| Compound | Symmetry | Functional | Bulk modulus B0 [GPa] |
|---|---|---|---|
| hexagonal Nb3Re2N4 | P63/mmc | r2SCAN | 359 |